The (11-23) surface of BiMg2GaO6 (space group R3) was studied in r2SCAN (remark: may be polar), where its surface energy γ equals 1.33 J/m^2.